Simulation summary

With DFT-r2SCAN, we obtain for a (001)-oriented ordered W0.5Mo0.5 surface in Imma (13.3 Å film) a mean nearest-neighbour distance of 2.686 Å, a film thickness (nucleus to nucleus) of 11.09 Å and a shortest interatomic distance of 2.639 Å.
With PBE+D3(BJ), we obtain for a 2D sheet of Sb6SSe2Te6 in Cm (2 layers) (remark: doubtful) an electron affinity (EA) of 4.04 eV.
Calculations on a neutral As vacancy (next to 1 Al and 3 Ga) in Ga2AlAs3 in Cm (30-atom cell) with DFT-r2SCAN yield a mean radial displacement of the defect's first coordination shell (positive outward) of -0.168 Å and a greatest distance moved by any host atom of 0.588 Å.
Calculations on a C dopant on a N site (next to 4 Ga) in InGa2N3 in I-4m2 (under +2% of biaxial strain in the (001) plane (on the ordered crystal's own axes), 6.67% C) with DFT-PBEsol (remark: doubtful: the moment doesn't fit the electron count, so bands are partly filled on this k-mesh) yield a total magnetization of the cell of 0.716 Bohr magnetons and a largest atomic spin magnetic moment of 0.152 Bohr magnetons.